Computed values

| Formula | Space group | Method | Result |
|---|---|---|---|
| Mg$_2$Ga$_2$SeS$_4$ | P$\bar{3}$m1, #164 | TASK | calculated excess of the least direct gap over the band gap in TASK 0.00 eV |
| NaDyCl4 | P-1 | r2SCAN+rVV10 | highest vibration at Γ, without the longitudinal shift 282 cm⁻¹; strongest Raman line between 120 and 400 cm⁻¹ 280 cm⁻¹; scattering efficiency of the strongest Raman line between 120 and 400 cm⁻¹ 28.6 10⁻⁹ per cm and steradian; share of the strongest Raman line between 120 and 400 cm⁻¹ in the spectrum's area 16 %; scattering efficiency of all the Raman lines between 120 and 400 cm⁻¹, longitudinal ones aside 109.4 10⁻⁹ per cm and steradian |